Computed values

We ran optPBE-vdW on ordered Sn₀.₆Si₀.₂Ge₀.₂ (No. 160) and found that its E_mix (ref. Sn₃Ge₂ and Sn₃Si₂, both R3m) is 4.045 meV/atom.